[PET-OMat-S (machine-learned potential)] Ba₂Pd₂Si₃Ge₃ (space group C2): bulk modulus B_0 = 69 GPa
[GGA-PBEsol] Sm2ZnGa (space group P4/mmm): bulk modulus B_0 = 46 GPa
[HSE] calcium gold manganese silicide (CaAuMnSi₂) (space group I4̄m2): bulk modulus B_0 = 86 GPa
[GGA-PBEsol] cesium tantalum fluoride (CsTaF₆) (space group Fm3̄m): bulk modulus B_0 = 12 GPa
[r²SCAN] Au₂NiGa intermetallic (space group P4/mmm): bulk modulus B_0 = 159 GPa
[PBEsol0] Pb₅CdSe₃Te₃ (space group P3m1): bulk modulus B_0 = 54 GPa
[GFN1-xTB (tight binding)] GaAl₄P₂As₃ (space group Imm2): bulk modulus B_0 = 66 GPa
[GGA-PBEsol] TiTaRe₂ intermetallic (space group Pmmm): bulk modulus B_0 = 274 GPa